Computed values

With HSE06 on r2SCAN geometries, we obtain for an O atom (neighbours Ga at 1.86 Å (which has 4 O), In at 2.08 Å (4 O), In at 2.12 Å (5 O); 2.5 Å from the defect) at an O vacancy (charge +1; the missing O was bonded to 1 In and 2 Zn; nearest metals Zn at 2.0 Å, In at 2.2 Å, Zn at 2.9 Å, Ga at 3.1 Å and Ga at 3.3 Å) in amorphous InGaZnO4 of low density (5.24 g/cm³) (remark: not checked against measurements; a learned potential made the glass; it may ionize in a larger cell; this form is never the stable one in HSE06) a ¹⁷O Fermi contact term of -131 MHz, a ¹⁷O hyperfine principal value (smallest in magnitude) of -123 MHz, an intermediate-magnitude principal value of the ¹⁷O hyperfine tensor of -124 MHz and a principal ¹⁷O HFCC (largest in magnitude) of -144 MHz.
Calculations on an O atom (neighbours In at 2.11 Å (which has 4 O), In at 2.14 Å (5 O), In at 2.29 Å (6 O), In at 2.37 Å (6 O); 2.54 Å from the defect) at an O vacancy (charge +1; the missing O was bonded to 4 In; nearest metals In at 2.2 Å, In at 2.3 Å, In at 2.5 Å, In at 2.7 Å and Ga at 3.3 Å) in amorphous mixed oxide of indium, gallium and zinc in the atomic proportions 4:1:1 with HSE06 on r2SCAN geometries (remark: not checked against measurements; a learned potential made the glass; it may ionize in a larger cell; this form is never the stable one in HSE06) yield a ¹⁷O Fermi contact term of -69.2 MHz, a ¹⁷O hyperfine principal value (smallest in magnitude) of -59.0 MHz, an intermediate-magnitude principal value of the ¹⁷O hyperfine tensor of -59.6 MHz and a principal ¹⁷O HFCC (largest in magnitude) of -88.9 MHz.
Calculations on an O atom (neighbours Ga at 1.85 Å (which has 3 O), Zn at 1.91 Å (5 O), Ga at 2.15 Å (5 O), In at 2.28 Å (6 O); 3.18 Å from the defect) at an O vacancy holding one H (charge 0; as H on metal; the missing O was bonded to 2 Ga and 1 Zn; nearest metals Ga at 1.8 Å, Ga at 1.9 Å, Zn at 2.6 Å, Ga at 3.5 Å and Zn at 3.6 Å) in amorphous In-Ga-Zn oxide (In:Ga:Zn = 1:3:2) with LAK on r2SCAN geometries (remark: not checked against measurements; a learned potential made the glass; this form is never the stable one in HSE06) yield a ¹⁷O Fermi contact term of -48.6 MHz, a ¹⁷O hyperfine principal value (smallest in magnitude) of -38.6 MHz, an intermediate-magnitude principal value of the ¹⁷O hyperfine tensor of -38.8 MHz and a principal ¹⁷O HFCC (largest in magnitude) of -68.4 MHz.
With r²SCAN, we obtain for an O atom (neighbours Ga at 1.85 Å (which has 4 O), Ga at 1.90 Å (4 O), Ga at 1.96 Å (5 O); 2.46 Å from the defect) at an O vacancy holding two H (charge +1; as two H on metals; the missing O was bonded to 1 In and 3 Ga; nearest metals Ga at 2.1 Å, Ga at 2.3 Å, In at 2.3 Å, Ga at 2.9 Å and In at 3.6 Å) in a-In-Ga-O (cation ratio In:Ga = 1:5) (remark: a learned potential made the glass; the structure isn't a minimum in HSE06; this form is never the stable one in HSE06) a ¹⁷O Fermi contact term of -22.9 MHz, a ¹⁷O hyperfine principal value (smallest in magnitude) of -8.4 MHz, an intermediate-magnitude principal value of the ¹⁷O hyperfine tensor of -9.1 MHz and a principal ¹⁷O HFCC (largest in magnitude) of -51.0 MHz.